Computed values

With r2SCANh, we obtain for Ba2BiScO6 [Fm-3m] an enthalpy of formation of -2.68 eV atom⁻¹.
With r2SCAN, we obtain for Ru3Os [P63/mmc] an enthalpy of formation of -0.01 eV atom⁻¹.
Calculations on bcc Fe with r2SCAN+rVV10 yield an enthalpy of formation of 0.00 eV atom⁻¹.
With r2SCAN, we obtain for Tm3Fe2Ge3 [Cmcm] an enthalpy of formation of -0.66 eV atom⁻¹.